r²SCAN predicts that Cr migration by the vacancy mechanism in Nb2N (P-31m) (on Nb's site, paired with a vacancy of Nb) (remark: not checked against measurements) has a binding energy of the solute–vacancy pair (positive values mean binding) of 0.25 eV.